First-principles data

Compound	Symmetry	Case	Method	Mean E_surf [J m-2]	Isotropic part of the mean tensile surface stress [N/m]
(100) intermetallic ErCu4Au surface	F-43m, No. 216	outermost layer Er, subsurface 2 Cu and, on the other side, outermost layer 2 Cu, subsurface Au	r2SCAN	1.68	1.6